{"formula": "SrAu2GaSn", "sg": "P4/nmm", "xc": "r²SCAN", "electrons per atom (filled shells, Sn 5s)": 1.6, "band centre from the Fermi level (filled shells, Sn 5s) [eV]": -7.26, "electrons per atom (filled shells, Sn 5p)": 3.0, "band centre from the Fermi level (filled shells, Sn 5p) [eV]": -3.17}
{"formula": "CrIrPt2", "sg": "P4mm", "xc": "r²SCAN", "electrons per atom (filled shells, Cr 3d)": 4.9, "band centre from the Fermi level (filled shells, Cr 3d) [eV]": -2.24, "electrons per atom (filled shells, Ir 5d)": 7.9, "band centre from the Fermi level (filled shells, Ir 5d) [eV]": -3.33, "electrons per atom (filled shells, Pt 5d)": 8.9, "band centre from the Fermi level (filled shells, Pt 5d) [eV]": -3.59}